Calculations on Cu2Ti5O11 in P-1, #2 (spin polarisation off) with r²SCAN+U yield a calculated bandgap energy of 1.4 eV.

With G0W0 with spin-orbit coupling, we obtain for Ca2ZnSn2O7 in Cmc21, #36 a calculated bandgap energy of 4.3 eV.